r2SCAN gives trigonal TlBaIO6 [#163] a mean Bader basin volume (Tl) of 16.6 Å³, a mean Bader basin volume (Ba) of 26.4 Å³, a mean Bader basin volume (I) of 8.6 Å³ and a mean Bader basin volume (O) of 16.4 Å³.
r2SCAN gives tetragonal Ba4Bi3O10 [#139] an interband ε2 (3 eV) of 1.7 and an interband ε2 (5 eV) of 3.1.
HSE06 predicts that orthorhombic Cs2MnVSe4 [#70] has a calculated band gap of 1.88 eV.
r2SCAN+U shifted to the HSE06 gap gives orthorhombic MnP3O9 [#56] an onset of direct absorption at 1 per μm of 3.38 eV, a calculated onset above band gap of 0.24 eV, an onset of direct absorption at 10 per μm of 4.35 eV, a direct absorption at 589 nm of 0.00 per μm and an efficiency of an ideal solar cell 0.5 μm thick by direct absorption of 1.6 %.
r2SCAN+rVV10 gives cubic Sr3SnN [#221] an interband ε2 (0.5 eV) of 17, an interband ε2 (0.75 eV) of 18, an interband ε2 (1 eV) of 9.0, an interband ε2 (1.25 eV) of 4.4, an interband ε2 (1.5 eV) of 3.9 and an interband ε2 (2 eV) of 1.3.
r2SCAN + SOC predicts that tetragonal Fe5Co4 [#139] has an orbital moments (spins along c, Co) of 0.066 μB and an orbital moments (spins along a, Co) of 0.064 μB.
r2SCAN shifted to the HSE06 gap predicts that orthorhombic Sr2AgNpS5 [#36] has a refractive index at 589 nm (along a) of 2.33, a refractive index at 589 nm (along b) of 2.28 and a refractive index at 589 nm (along c) of 2.73.
r2SCAN gives monoclinic Y4RhIr [#15] a nearest neighbours (Y–Rh) of 2.80 Å and a nearest neighbours (Y–Ir) of 2.81 Å.
r2SCAN predicts that trigonal Ca10V6O25 [#147] has a density of 3.26 g/cm³.
r2SCAN gives Ca3In8 [C2/m] an electrons per atom (filled shells, In 5s) of 1.2, a band centre from the Fermi level (filled shells, In 5s) of -5.72 eV, an electrons per atom (filled shells, In 5p) of 2.3 and a band centre from the Fermi level (filled shells, In 5p) of -2.94 eV.
r2SCAN+rVV10 gives 2H-VSe2 [P63/mmc] a hole mass (in the ab plane) of 1.9 m_e and a hole mass (along c) of 1.7 m_e.
r2SCAN gives YVB4 [Pbam] an elastic constant (C11) of 504 GPa, an elastic constant (C12) of 73.3 GPa, an elastic constant (C13) of 98.8 GPa, an elastic constant (C22) of 505 GPa, an elastic constant (C23) of 107 GPa and an elastic constant (C33) of 370 GPa.
r2SCAN predicts that orthorhombic HfZr5 [#65] has an electrons outside the atoms per formula unit of 0.03.
r2SCAN gives tetragonal TmBi2O4I [#123] (remark: 4f levels left out) a gap slope with pressure of 107 meV/GPa, a calculated gap slope with log volume of -7.35 eV, a calculated least direct gap slope with log volume of -8.15 eV and a hydrostatic bulk modulus of 68.4 GPa.
r2SCAN predicts that Y3MgNi8 [R3m] has a shear modulus of 52.5 GPa, a Young's modulus of 139 GPa, a Poisson ratio of 0.32, a density of 7.25 g/cm³, a hydrostatic bulk modulus of 130 GPa and a universal anisotropy index of 0.27.
r2SCAN predicts that tetragonal Ba5Mg4Au4 [#87] has an elastic constant (C11) of 43.4 GPa, an elastic constant (C12) of 24.8 GPa, an elastic constant (C13) of 27.0 GPa, an elastic constant (C33) of 47.9 GPa, an elastic constant (C44) of 11.6 GPa and an elastic constant (C66) of 12.9 GPa.